{"formula": "HfF4(100) with a single extra HfF4 formula unit", "case": "reaction HfI2* + F* + HI(g) → HfI3* + HF(g) at the added Hf atom (originally bonded to 6 F), 1.52 nm² cell", "xc": "ωB97M-V//r2SCAN+rVV10", "remark": "not checked against measurements", "ΔE_rxn for the ligand-uptake step [eV]": 0.46}
{"formula": "a-Al2O3 on (-201)-oriented β-Ga2O3", "case": "O atom (bonded to 4 Ga at 1.93 to 2.07 Å; 4.6 Å from the defect's centre; 1.6 Å into the β-Ga2O3 from the interface) at an O vacancy (charge +2; 6.0 Å into the β-Ga2O3 from the interface) in a stack", "xc": "PBEsol ΔSCF on HSE06 geometries", "remark": "atoms' shifts narrowly missed their lab check; one small model of the interface; the glass has partly ordered", "core-level O 1s binding-energy shift relative to the mean line inside the β-Ga2O3 without the defect [eV]": 0.56, "initial-state part of the O 1s shift (relative to the mean line inside the β-Ga2O3 without the defect) [eV]": 0.54, "final-state (screening) part of the O 1s shift (relative to the mean line inside the β-Ga2O3 without the defect) [eV]": 0.02}
{"formula": "MgZnO2 in space group Pmc2₁ doped to 1.3×10²¹ cm⁻³ with W on the Zn sublattice (6.25% of sites)", "case": "ordered alloy, periodic array of neutral dopants, at the undoped r2SCAN lattice, site symmetry 1", "xc": "DFT (r2SCAN)", "remark": "not checked against measurements; another form is close in energy, and other methods may prefer it", "⟨Δa/a⟩ expected on full cell relaxation [%]": 0.306, "fractional change in lattice parameter a upon cell relaxation [%]": -0.056, "Δb/b₀ on relaxing the cell [%]": 0.891, "Δc/c upon cell relaxation [%]": 0.082, "fractional lattice constant change divided by dopant number density [Å3]": 2.31, "computed bandgap variation arising from impurity-induced lattice strain alone [eV]": -0.036}
{"formula": "MgZnO2 in space group Pmc2₁ doped to 2.6×10²¹ cm⁻³ with Cl on the O sublattice (6.25% of sites)", "case": "ordered alloy, periodic array of neutral dopants, site beside 2 Mg and 2 Zn, at the undoped r2SCAN lattice, site symmetry m, no spin-orbit coupling", "xc": "TASK on r2SCAN geometries", "remark": "not checked against measurements; another form is close in energy, and other methods may prefer it", "band velocity at E_F normalised to the undoped value after correction for band folding by the dopant array": 1, "Bloch character of the unfolded band at the Fermi energy [%]": 94, "site-projected band weight on Cl (Fermi surface) [%]": 2.8, "replaced-atom character of the undoped band at the Fermi surface [%]": 3.5}
{"formula": "SiH2CH3 on CoSi2(111), Si-terminated, precovered with iPr-dad (0.7 nm⁻²)", "case": "1.49 nm² cell, iPr-dad: 1,4-diisopropyl-1,4-diazabutadiene", "xc": "r2SCAN+rVV10//rev-vdW-DF2", "remark": "the same calculation in rev-vdW-DF2 missed its lab check on clean surfaces", "ΔE_f (vs. CH4(g), SiH4(g), H2(g)) [eV]": -0.84}
{"formula": "single Ag atom adsorbed on the Al(111) surface at a biaxial tensile strain of 1.5%", "xc": "DFT-PBEsol", "remark": "not checked against measurements", "surface migration energy by the hopping mechanism, easiest direction [eV]": 0.061, "E_a for exchange with a surface atom [eV]": 0.570}
{"formula": "O interstitial (O_i) near the interface, o-Hf0.5Zr0.5O2(100) on a-SiO2", "case": "1.6 Å into the orthorhombic Hf0.5Zr0.5O2 from interface 2, bonded to 2 Hf + 1 O + 1 Zr at charge +2, bonded to 1 Hf + 2 Zr at charge -2", "xc": "DFT (r2SCAN)", "remark": "one site in one model; shallow levels aren't counted; includes a wider rearrangement of the stack; the defect moves or rebonds away from this site", "favored charge state at E_F = E_V of orthorhombic Hf0.5Zr0.5O2 [e]": 1, "equilibrium defect charge state for E_F at the orthorhombic Hf0.5Zr0.5O2 CBM [e]": -2}
{"formula": "the reaction Rh(acac)(cod)* → Rh(cyclo[CCH2CH2CHCHCH2CH2CH])(acac)* + H* on Rh(211) precovered with 11.2 B per nm²", "case": "1.78 nm² cell, acac: acetylacetonate, cod: 1,5-cyclooctadiene", "xc": "harmonic transition-state theory on r2SCAN+rVV10//rev-vdW-DF2", "remark": "the same calculation in rev-vdW-DF2 missed its lab check on clean surfaces' barriers; the surface itself rearranges; the slab's lower magnetic state isn't used; may be too fast, as any rise to the separated fragments isn't counted", "log10 of the forward rate coefficient in s⁻¹ at 200 °C": 9.3, "log10 of the forward rate coefficient in s⁻¹ at 300 °C": 9.9, "log10 of the forward rate coefficient in s⁻¹ at 400 °C": 10.4}
{"formula": "homogeneous gas-phase protolytic reaction between Hf(CH3O)2Cl2 and CH3OH producing Hf(CH3O)3Cl and HCl", "xc": "r2SCAN-D4//ωB97X-D3(BJ)", "remark": "the same calculation in ωB97M-V missed its lab check on transition metals' reaction enthalpies", "reaction enthalpy ΔH_r (298 K) [kJ/mol]": 25.4}
{"formula": "ordered Hf0.5Zr0.5O2", "sg": "Pc, No. 7", "case": "Al at the Zr position next to an O vacancy, polar orthorhombic phase, Hf and Zr in alternate (001) planes, charge 0, spin 1/2, on the O site with 2 Hf and 2 Zr at a mean 2.19 Å, about C1 symmetry, nucleus: O with 2 Hf at 2.11 to 2.19 Å and 2 Zr at 2.19 to 2.36 Å, 4.11 Å from the atom with the most spin", "xc": "DD-PBE0 on HSE06 geometries", "¹⁷O hyperfine coupling (A_xx + A_yy + A_zz)/3 [MHz]": -7.60, "¹⁷O anisotropic hfi parameter (A∥ − a)/2 [MHz]": -2.85, "Voronoi spin population of the atom [electrons]": 0.050}
{"formula": "3C-CSi", "case": "interstitial P atom, charge +1, no free-carrier scattering", "xc": "r2SCAN + T-matrix and Boltzmann transport", "remark": "this method missed its lab check on dopants that give free carriers; the defect's scattering is probably a little low; may not be converged in the phonon mesh", "defect concentration at which κ_latt(300 K) is 10% below its defect-free value [cm^-3]": 2.1e+18, "defect concentration at which κ_latt(300 K) is 50% below its defect-free value [cm^-3]": 4e+19}
{"formula": "amorphous Ga-Zn mixed oxide with a molar Ga-to-Zn ratio of 1:2", "case": "Ga atom (bonded to 4 O at 1.83 to 1.88 Å) (the lower in coupling of 2 such), defect-free, quenched sample 6", "xc": "r2SCAN with semicore states", "remark": "such values missed their lab check; a learned potential made the glass", "C_Q (e²qQ/h) of ⁷¹Ga [MHz]": -14.1}